Within PBEsol, CdHg3Se8Zn4 [P3m1, #156] (remark: doubtful) is found to have a mean lattice thermal conductivity at 300 K of 1.160 W/(m K), a lattice thermal conductivity across the c axis at 300 K of 1.451 W/(m K), a lattice thermal conductivity along the c axis at 300 K of 0.577 W/(m K) and a mean lattice thermal conductivity at 300 K with a single isotope of each element of 1.180 W/(m K).

Within LDA, AuF6Na [R-3m, #166] (at 1.5 GPa) is found to have a volume of 11.8 Å³ per atom.

HNaSeZn [R-3m, #166] (-0.75% biaxial strain in the (11-20) plane) was studied in r2SCAN, where its lattice constant c equals 32.06 Å, its density equals 3.870 g/cm³, its mean distance to the nearest neighbour equals 2.096 Å, its shortest distance from Se to its first shell of neighbours equals 2.474 Å, its longest distance from Se to its first shell of neighbours equals 2.481 Å and its strain normal to the (11-20) plane equals 0.438 %.

Within PBEsol, HfTiN2 [P-3m1] is found to have a lowest optical phonon at the zone centre (negative if imaginary) of 103.6 cm⁻¹, a resistivity from phonons at 300 K (in the basal plane) of 32.07 μΩ cm, a resistivity from phonons at 300 K (along c) of 9.161 μΩ cm, an electron-phonon coupling constant λ of 0.395 and an electrons' mean free path at 300 K of 7.542 nm.

AgSO3 [P21/m] was studied in PBEsol, where its mean electron mass equals 1.06 electron masses.

Within r2SCAN, MnCoP4 [P2/m] (on the lattice of MnRuP4) (remark: without LO-TO splitting) is found to have a top optical phonon of 423 cm⁻¹.

Within AM05, BeZn2S3 [Imm2] (remark: doubtful: it includes the strain energy of another functional's geometry) is found to have an energy of formation of -0.82 eV per atom.

Within r2SCAN, CaCd4Se6Sr [C2, #5] is found to have a mean distance from Ca to its 6 nearest neighbours of 2.949 Å and a mean distance from Cd to its 6 nearest neighbours of 2.883 Å.

F4K2OSTe [Cm, #8] was studied in PBEsol, where its shear modulus (Hill average) equals 6.82 GPa, its Young's modulus (Hill average) equals 17.68 GPa, its Poisson's ratio (Hill average) equals 0.297, its longitudinal speed of sound in a polycrystal equals 2.815 km/s and its transverse speed of sound in a polycrystal equals 1.513 km/s.

Within MACE-MPA-0 (machine-learned potential), NbRhZr2 [P4/mmm, #123] (remark: doubtful: the cell is unstable against strain in DFT) is found to have a shear modulus (Hill average) of 40.12 GPa, a Young's modulus (Hill average) of 109.8 GPa, an elastic constant C11 of 216.8 GPa, an elastic constant C12 of 124.3 GPa, an elastic constant C13 of 89.72 GPa and an elastic constant C33 of 215.4 GPa.

Within r²SCAN+rVV10, La6O2Pb3 [I4/mmm, #139] (on the lattice of La6Sn3O2) is found to have a computed band gap of 0.00 eV.

Within PBEsol, Cd2AgZn [P4mm] (on the lattice of Au2AgZn) is found to have a density of states within about 0.2 eV of the Fermi level of 0.218 states/eV per atom, a Drude plasma energy (mean over directions) of 8.520 eV, a Drude plasma energy (in the basal plane) of 8.498 eV, a Drude plasma energy (along c) of 8.563 eV, a resistivity times mean free path, ρλ (mean over directions) of 10.51 10⁻¹⁶ Ω m² and a resistivity times mean free path, ρλ (in the basal plane) of 10.54 10⁻¹⁶ Ω m².

N3Na [I4/mcm, #140] was studied in r²SCAN+D3(BJ), where its volume equals 12.1 Å³ per atom.

Within LDA, RuTa2 [I4/mcm, #140] is found to have a density of states within about 0.2 eV of the Fermi level of 0.978 states/eV per atom.

Within r2SCAN, CsI6ScSr [P312, #149] (remark: doubtful) is found to have a mean electron mass of 4.30 electron masses.

Within HSE06, GaInIr2 [P4/mmm, #123] is found to have a lowest optical phonon at the zone centre (negative if imaginary) of 68.80 cm⁻¹.